formula & space group & system & theory & remark & result \\
\hline
rhombohedral La$_{6}$O$_{12}$U & R$\bar{3}$ & hole transport & r2SCAN + spin-orbit coupling & The holes are so heavy that they may hop rather than move in bands, which the calculation assumes & Seebeck coefficient at 900 K (doping 1e+18 per cm³) 854 μV/K; Seebeck coefficient at 900 K (doping 1e+19 per cm³) 655 μV/K; Seebeck coefficient at 900 K (doping 1e+20 per cm³) 456 μV/K; Seebeck coefficient at 900 K (doping 1e+21 per cm³) 256 μV/K \\
tetragonal AgCd$_{2}$InSe$_{4}$ & I$\bar{4}$2m & electrons as charge carriers & r2SCAN + spin-orbit coupling & The undoped crystal's own electrons and holes change the coefficient by 10 μV/K or more up to 10¹⁸ per cm³ at 900 K, and the second set's often at heavier doping and lower temperature too. Those values hang on the gap, and on giving electrons and holes the same relaxation time. r2SCAN usually makes a gap too narrow. HSE06 gives these bands a gap of 1.13 eV & Seebeck coefficient at 900 K (doping 1e+18 per cm³) -307 μV/K; Seebeck coefficient at 900 K (doping 1e+19 per cm³) -163 μV/K \\
rhombohedral Ca$_{2}$ClN & R$\bar{3}$m & hole transport & r2SCAN + spin-orbit coupling & The holes are so heavy that they may hop rather than move in bands, which the calculation assumes & Seebeck coefficient at 900 K (doping 1e+18 per cm³) 931 μV/K; Seebeck coefficient at 900 K (doping 1e+19 per cm³) 732 μV/K; Seebeck coefficient at 900 K (doping 1e+20 per cm³) 534 μV/K; Seebeck coefficient at 900 K (doping 1e+21 per cm³) 336 μV/K \\
monoclinic Ga$_{4}$MgO$_{7}$ & C2/c & hole transport & r2SCAN + spin-orbit coupling & - & Seebeck coefficient at 900 K (doping 1e+18 per cm³) 838 μV/K; Seebeck coefficient at 900 K (doping 1e+19 per cm³) 640 μV/K; Seebeck coefficient at 900 K (doping 1e+20 per cm³) 442 μV/K; Seebeck coefficient at 900 K (doping 1e+21 per cm³) 248 μV/K \\
monoclinic GeHgSe & C2/m & hole transport & r2SCAN + spin-orbit coupling & The undoped crystal's own electrons and holes change the coefficient by 10 μV/K or more up to 10²⁰ per cm³ at 300 K, up to 10²⁰ at 600 K and up to 10²⁰ at 900 K, and the second set's often at heavier doping and lower temperature too. Those values, of which some even have their sign reversed, hang on the overlap, and on giving electrons and holes the same relaxation time. r2SCAN can close a real gap. HSE06 gives these bands no gap & Seebeck coefficient at 900 K (doping 1e+18 per cm³) -40 μV/K; Seebeck coefficient at 900 K (doping 1e+19 per cm³) -39 μV/K; Seebeck coefficient at 900 K (doping 1e+20 per cm³) -34 μV/K; Seebeck coefficient at 900 K (doping 1e+21 per cm³) 26 μV/K \\
monoclinic Cu$_{2}$HgS$_{3}$SeSn & Cm & electrons as charge carriers & r2SCAN + spin-orbit coupling & The undoped crystal's own electrons and holes change the coefficient by 10 μV/K or more up to 10¹⁸ per cm³ at 300 K, up to 10¹⁹ at 600 K and up to 10¹⁹ at 900 K, and the second set's often at heavier doping and lower temperature too. Those values hang on the gap, and on giving electrons and holes the same relaxation time. r2SCAN usually makes a gap too narrow. HSE06 gives these bands a gap of 0.62 eV & Seebeck coefficient at 900 K (doping 1e+18 per cm³) -51 μV/K; Seebeck coefficient at 900 K (doping 1e+19 per cm³) -71 μV/K; Seebeck coefficient at 900 K (doping 1e+20 per cm³) -110 μV/K \\
cubic P$_{4}$Th$_{3}$ & I$\bar{4}$3d & electrons as charge carriers & r2SCAN + spin-orbit coupling & The undoped crystal's own electrons and holes change the coefficient by 10 μV/K or more up to 10¹⁹ per cm³ at 600 K and up to 10¹⁹ at 900 K, and the second set's often at heavier doping and lower temperature too. Those values hang on the gap, and on giving electrons and holes the same relaxation time. r2SCAN usually makes a gap too narrow. HSE06 gives these bands a gap of 0.55 eV & Seebeck coefficient at 900 K (doping 1e+18 per cm³) -80 μV/K; Seebeck coefficient at 900 K (doping 1e+19 per cm³) -159 μV/K; Seebeck coefficient at 900 K (doping 1e+20 per cm³) -188 μV/K; Seebeck coefficient at 900 K (doping 1e+21 per cm³) -96 μV/K \\
orthorhombic GeS & Pnma & electrons as charge carriers & HSE06 + spin-orbit coupling & - & Seebeck coefficient at 900 K (doping 1e+18 per cm³) -707 μV/K; Seebeck coefficient at 900 K (doping 1e+19 per cm³) -509 μV/K; Seebeck coefficient at 900 K (doping 1e+20 per cm³) -312 μV/K; Seebeck coefficient at 900 K (doping 1e+21 per cm³) -128 μV/K \\